Q: What does LDA on r2SCAN+rVV10 geometries give for a free-standing (100) film of 6 cation layers cut from polar orthorhombic (Pca21) HfO2 (polar axis c, 1×2 cell, bare, doped with 1 La for Hf and 1 interstitial H per 51 Å² cell, dopants in the second cation layer) (remark: not checked against measurements; includes a lasting rearrangement of the host; includes a move of the H to the surface)?
A: The energy of solution of hexagonal La2O3 with uptake of H2O and formation of monoclinic HfO2 is -0.210 eV per La and the change in vacuum-level offset upon doping (face nearer the dopants minus far face) is -0.81 eV.